r²SCAN gives AlB<sub>5</sub>P<sub>6</sub>O<sub>24</sub> [No. 81] an ion-clamped dielectric constant of 2.16.
r²SCAN predicts that Na<sub>2</sub>LiAlF<sub>6</sub> [No. 33] has an ion-clamped dielectric constant of 1.84.